DFT results

MACE-MPA-0 (machine-learned potential) gives Y3TaS7 [Cmcm] a lowest optical phonon at the zone centre (negative if imaginary) of -70.33 cm⁻¹. r2SCAN meta-GGA predicts that Ca2MgN2 [C2/m] has a lowest optical phonon at the zone centre (negative if imaginary) of 147.7 cm⁻¹. DFT (PBEsol) predicts that Ga3P2As [P3m1] (-0.75% biaxial strain in the (0001) plane) has a lowest optical phonon at the zone centre (negative if imaginary) of 62.67 cm⁻¹, a mean lattice thermal conductivity at 300 K of 39.38 W/(m K), a lattice thermal conductivity across the c axis at 300 K of 42.85 W/(m K), a lattice thermal conductivity along the c axis at 300 K of 32.44 W/(m K) and a mean lattice thermal conductivity at 300 K with a single isotope of each element of 40.80 W/(m K). DFT (PBEsol) gives NiZrF6 [Fm-3m] (+0.75% biaxial strain in the (001) plane) a lowest optical phonon at the zone centre (negative if imaginary) of 29.67 cm⁻¹. DFT (PBEsol) gives Sr2PdPtH8 [C2/m] a lowest optical phonon at the zone centre (negative if imaginary) of 66.35 cm⁻¹. DFT (PBEsol) predicts that LiCaAs [P-6m2] has a lowest optical phonon at the zone centre (negative if imaginary) of 101.6 cm⁻¹. HSE06 hybrid DFT predicts that ZrWB4 [Immm] has a lowest optical phonon at the zone centre (negative if imaginary) of 147.5 cm⁻¹. DFT (PBEsol) predicts that BeO [F-43m] (-1.5% biaxial strain in the (001) plane) has a lowest optical phonon at the zone centre (negative if imaginary) of 735.7 cm⁻¹, a mean electronic relative permittivity of 3.131, a mean lattice thermal conductivity at 300 K of 459.8 W/(m K), a lattice thermal conductivity across the c axis at 300 K of 463.0 W/(m K), a lattice thermal conductivity along the c axis at 300 K of 453.4 W/(m K) and a mean lattice thermal conductivity at 300 K with a single isotope of each element of 471.5 W/(m K). As measured, unstrained BeO (P63mc) has a thermal conductivity of 250 W/(m K) (substrate). As measured, unstrained BeO (alpha, P63mc) has an electronic permittivity of 3 (300 K, approximate). As measured, unstrained BeO (beryllia, P63mc) has a thermal conductivity of 260 W/(m K) (298 K). As measured, unstrained BeO (bromellite, P63mc) has a thermal conductivity of 370 W/(m K) (in the basal plane). PET-OMAD-S (machine-learned potential) predicts that Na2CsNbO4 [I-42m] (-3% biaxial strain in the (001) plane, other dimensions held) has a lowest optical phonon at the zone centre (negative if imaginary) of 88.80 cm⁻¹. SevenNet-l3i5 (machine-learned potential) predicts that wurtzite-stannite Cu2CdSiSe4 (+3% uniaxial strain along [010]) has a lowest optical phonon at the zone centre (negative if imaginary) of 39.64 cm⁻¹. HSEsol gives BaCa2S3 [Immm] a lowest optical phonon at the zone centre (negative if imaginary) of 92.01 cm⁻¹. r2SCAN meta-GGA predicts that CsKCdO2 [C2/m] has a lowest optical phonon at the zone centre (negative if imaginary) of 34.76 cm⁻¹. r2SCAN meta-GGA gives PtNi3 [R-3m] a lowest optical phonon at the zone centre (negative if imaginary) of 83.11 cm⁻¹. DFT (PBEsol) gives SrGa5 [P6/mmm] a lowest optical phonon at the zone centre (negative if imaginary) of 70.08 cm⁻¹, a resistivity from phonons at 300 K (in the basal plane) of 18.63 μΩ cm, a resistivity from phonons at 300 K (along c) of 71.46 μΩ cm, an electron-phonon coupling constant λ of 1.061 and an electrons' mean free path at 300 K of 4.525 nm. r2SCAN meta-GGA gives ordered MgSe0.125S0.125Te0.75 [Pm] (+2% uniaxial strain along [010], other dimensions held) a lowest optical phonon at the zone centre (negative if imaginary) of 45.65 cm⁻¹. DFT (PBEsol) gives ordered CaAuAs0.5P0.5 [P3m1] (+1.8% shear strain between [0001] and [11-20]) a lowest optical phonon at the zone centre (negative if imaginary) of 21.23 cm⁻¹. DFT (PBEsol) gives SrLa2HfO6 [R-3] a lowest optical phonon at the zone centre (negative if imaginary) of 115.1 cm⁻¹, a mean electronic relative permittivity of 4.452, a long-wavelength refractive index (mean over directions) of 2.110 and a birefringence (extraordinary less ordinary index) of -0.043. rev-vdW-DF2 predicts that aluminum monoselenide [R-3m] (on the lattice of AlTe) has a lowest optical phonon at the zone centre (negative if imaginary) of 61.42 cm⁻¹. MACE-MPA-0 (machine-learned potential) gives Sr2SeH2 [P-3m1] a lowest optical phonon at the zone centre (negative if imaginary) of 95.97 cm⁻¹. DFT-LDA predicts that ordered Sn1.5Si1.5Pb [Amm2] (at 2 GPa) has a lowest optical phonon at the zone centre (negative if imaginary) of 22.82 cm⁻¹. PET-MAD-S 1.6 (machine-learned potential) predicts that Pb2CdS2Se [I4/mmm] has a lowest optical phonon at the zone centre (negative if imaginary) of 32.40 cm⁻¹. MACE-MPA-0 (machine-learned potential) predicts that NaLa2AgTe4 [P2/m] has a lowest optical phonon at the zone centre (negative if imaginary) of -40.14 cm⁻¹. DFT (PBEsol) predicts that Pt5Au [P4/mmm] (at 10 GPa) has a lowest optical phonon at the zone centre (negative if imaginary) of 54.29 cm⁻¹. DFT (PBEsol) predicts that Cu2AgB [R3m] has a lowest optical phonon at the zone centre (negative if imaginary) of 69.06 cm⁻¹.